Simulation summary

tetragonal BaO2 [I4/mmm] by PBEsol (remark: doubtful) -> c-axis coefficient of thermal expansion (CTE) at 300 K 7.098 ppm/°C
delafossite cuprous aluminate [No. 166] by PBEsol (remark: doubtful) -> c-axis coefficient of thermal expansion (CTE) at 300 K 1.591 ppm/°C [experiment: linear thermal expansion coefficient 4.1 10⁻⁶/K (delafossite, along c, 298 to 1273 K)]
hcp magnesium metal by PBEsol (remark: doubtful) -> c-axis coefficient of thermal expansion (CTE) at 300 K 28.59 ppm/°C [experiment: linear thermal expansion coefficient 26 10⁻⁶/K (along c, 293 K)]
2H-copper indium oxide by PBEsol (remark: doubtful) -> c-axis coefficient of thermal expansion (CTE) at 300 K 2.052 ppm/°C